Simulation summary

r2SCAN+rVV10 run on P42/nmc tetragonal Hf0.5Zr0.5O2, Mg on 6.25% of cation sites, compensating O vacancies on 3.12% of O sites, in-plane cell vectors of the polar phase's (111) plane scaled by -2% biaxial strain, own orientation of lowest energy, one special quasi-random Hf15Zr15Mg2O62 cell (remark: the tetragonal cell is distorted, and is tetragonal only on average) finished: average Z*_Born(Mg) = 2.27 e, average Z*_Born(Hf) = 5.16 e, average Z*_Born(Zr) = 5.25 e, average Z*_Born(O) = -2.59 e